Calculated properties

r2SCAN+rVV10 run on α-cristobalite SiO2(101) with 4.9 single silanols per nm², reaction O-SiMe(NMe2)2* + NH3 → O-SiMe(NH2)(NMe2)* + HNMe2 (co-reactant's ligand exchange; following O-H* + SiMe(NMe2)3 → O-SiMe(NMe2)2* + HNMe2; the grafted Si is bonded to one O of the surface), 1.63 nm² cell finished: TS bond length of the new Si-N bond = 1.93 Å, TS bond length of the new H-O bond = 1.57 Å, TS bond length of the new H-N bond = 1.04 Å, TS bond length of the scissile N-H bond = 1.08 Å, TS bond length of the scissile O-H bond = 1.70 Å, TS bond length of the scissile Si-N bond = 2.29 Å